According to GLLB-SC, MgTlSb (P4/nmm) has an orientationally averaged effective hole mass (harmonic average) of 0.273 m0.